monoclinic KLiZn2Br6 in C2/c was studied in r2SCAN+rVV10, where its conduction-band effective mass equals 0.44 m_e.